compound	space group	case	method	remark	result
Ag2In2Se3S	C2	-	r2SCAN+rVV10 and r2SCAN	-	position of the strongest infrared absorption band 311 cm⁻¹; highest infrared intensity among the vibrational modes 349 km/mol; IR intensity summed over all modes 1446 km/mol; ωLO,max 330 cm⁻¹
orthorhombic MoP2	Cmc21	electrons	r2SCAN + spin-orbit coupling	The undoped crystal's own electrons and holes change the coefficient by 10 μV/K or more up to 10²¹ per cm³ at 300 K, up to 10²¹ at 600 K and up to 10²¹ at 900 K, and the second set's often at heavier doping and lower temperature too. Those values, of which some even have their sign reversed, hang on the overlap, and on giving electrons and holes the same relaxation time. r2SCAN can close a real gap. HSE06 gives these bands no gap	(PF/τ)_max (300 K) 0.0065 ×10¹⁰ W/(m K² s); (PF/τ)_max (600 K) 0.29 ×10¹⁰ W/(m K² s); (PF/τ)_max (900 K) 1.3 ×10¹⁰ W/(m K² s)